orthorhombic NiGe (space group Pnma), +3% biaxial strain in the (001) plane | DFT-PBE | electronic DOS in a window of about ±0.2 eV centered on the Fermi energy: 0.280 states/eV per atom